Cr1 Cs4 S4 (I-42m, no. 121) / PBEsol / magnetization M 0.22 μB per atom
Fe5Co6Al (Immm) / r2SCAN / magnetization M 2.07 μB per atom
Co1 Fe1 Pt6 (Fm-3m, no. 225) / HSE06 / magnetization M 1.09 μB per atom
Tl2ReCl2Br4 (C2/m) / r2SCAN (remark: not the ground state) / magnetization M 0.33 μB per atom